Computed values

BaGaSi (P4/nmm) by r2SCAN+D3(BJ) -> calculated VBM–CBM gap 0.00 eV
δ-lithium aluminium oxide by DFT-r2SCAN -> calculated VBM–CBM gap 7.20 eV